| compound | symmetry | system | method | remark | result | experiment |
|---|---|---|---|---|---|---|
| cubic TiN(100) on a cubic CdSe(100) substrate | - | - | r2SCAN+rVV10 with HSE06 band edges | this method failed a lab check: a barrier's change between two metals on one substrate | electron barrier -0.36 eV; hole barrier 1.75 eV | - |
| Sc3Si5 contact on 4H-SiC(0001) | - | - | r2SCAN with HSE06 band edges | this method failed its lab check | electron barrier 1.30 eV; hole barrier 1.84 eV | - |
| AgNbO3/BaTiO3 on GdScO3(001) | - | - | a dielectric-dependent hybrid with spin–orbit coupling | - | hole barrier from the first layer into the second 0.561 eV; theoretical first layer's gap 2.268 eV; theoretical second layer's gap 3.199 eV | - |
| InP3 on ZnS(110) | - | - | DFT (r2SCAN) | - | interface energy 0.83 J/m² | - |
| orthorhombic W2C(101) grown on orthorhombic Pd3Te2(010) | - | - | r2SCAN+rVV10 | - | work of separation 2.91 J/m²; shortest distance across 2.15 Å; contact potential -0.44 eV | - |
| tetragonal V8N(210) grown on hexagonal Ba4Ta2O9(10-12) | - | - | r2SCAN+rVV10 | - | shortest distance across 1.86 Å; interface dipole 2.30 eV | - |
| tetragonal MnIr(112) grown on cubic InSb(110) | - | - | r2SCAN+rVV10 | - | shortest distance across 2.64 Å; interface dipole 0.05 eV | - |
| BAs | F-43m | - | dielectric-dependent hybrid r2SCAN | - | theoretical band gap with spin-orbit coupling 1.83 eV | band gap = 1.8 eV (approximate value) |
| La occupying the Si site at the SiO2/Si(001) boundary, rough model | - | 1.69×10¹⁴ atoms/cm² | hybrid DFT (HSE06) | energies inside the insulator are largely the cost of charging the slab; a lone dopant may differ; an idealized interface; this method failed its lab check | energy relative to the main interface site (in place of Si, in the interior of Si) 2.81 eV; energy relative to the main interface site (in place of Si, in the first atomic layer of Si) 0.00 eV | - |
| GaSb/CdSe0.9375Te0.0625 on ZnTe(110) | - | - | HSE06 with spin–orbit coupling | - | hole barrier from the first layer into the second 1.357 eV; theoretical first layer's gap 0.618 eV; theoretical second layer's gap 1.298 eV | - |
| Al0.375Ga0.625As/GaAs0.5P0.5 heterojunction (substrate: GaAs(001)) | - | - | HSE06 with spin–orbit coupling | - | electron barrier from the first layer into the second -0.008 eV; hole barrier from the first layer into the second -0.070 eV; theoretical first layer's gap 1.812 eV; theoretical second layer's gap 1.734 eV | - |
| Al in place of Ge or Si at the interface of Si0.5Ge0.5 on Ge(001) | - | 0.78×10¹⁴ per cm² | DFT (r2SCAN) | the alloy is an ordered stand-in | segregation energy (from the interior of Ge) 0.03 eV; segregation energy (from the interior of Si0.5Ge0.5) -0.20 eV | - |